Calculated properties

At the RPBE on r2SCAN+rVV10 geometries level, the Ni/o-Hf0.5Zr0.5O2/Ni stack in short circuit ((001)-oriented Pca2_1 film, (110)-oriented metal) (8-cation-layer film, cation-ordered, fcc Ni electrodes strained to the film's lattice, monodomain, sharp interfaces, polarization referenced to the cubic fluorite phase) (remark: the same calculation in HSE06 missed its lab check) shows an E_F − E_V at the interface that the polarisation points towards of 1.70 eV. At the PBEsol with a finer k-mesh on r2SCAN+rVV10 geometries level, a shorted capacitor of polar (Pca21) HfO2 (001) between Cu(111) electrodes (8 cation planes thick, fcc Cu strained to fit the film, abrupt single-domain model, polarization counted from cubic fluorite) (remark: the same calculation in HSE06 missed its lab check; the electrode is strained by up to 5.3%) shows an E_F − E_V at the interface that the polarisation points towards of 1.75 eV.